DFT results

monoclinic RbNaCdO2 (space group #15) by r²SCAN -> calculated E_gap 1.70 eV
Zr3O, (11-20) film, about 11 Å thick by r²SCAN -> workfunction 3.33 eV